| Compound | Symmetry | Functional | Result |
|---|---|---|---|
| GdDyC4 | Cmmm | r2SCAN | elongation of the Wulff shape 1.4; Wulff shape flatness 1.01; weighted surface energy γ̄ (Wulff shape) 0.86 J m-2; 5 nm particle formation energy -0.225 eV/atom; ECS sphericity 0.80 |
| Ag3VO4 (silver vanadium oxide) | #15 | r2SCAN | formation enthalpy -1.3 eV/atom |